DFT results

| Crystal | Space group | Functional | Remark | Cell volume per atom [Å^3/atom] |
|---|---|---|---|---|
| AgSbSn | I4mm, no. 107 | HSE06 | doubtful: it relaxed to a cell whose proportions differ from the given one's by over 8% | 24.1 |
| CdBe4S2Se3 | R3m | PBEsol | - | 17.7 |